First-principles data

With PET-OMat-S (machine-learned potential), we obtain for TiTaCu2 (P4/mmm) an atomic volume of 15 Å³ per atom.
With DFT (PBE), we obtain for ZrWN (P4/nmm) an electronic density of states near the Fermi level (within about 0.2 eV) of 0.873 states/eV per atom.
With DFT-LDA, we obtain for AlB$_2$N$_2$P (I$\bar{4}$m2) (-3.6% axial strain in the [100] direction) a m$_e$* of 0.32 m_0.
Calculations on Al$_3$PN$_2$ (P3m1) with DFT (PBEsol) yield a bulk modulus B of 129 GPa.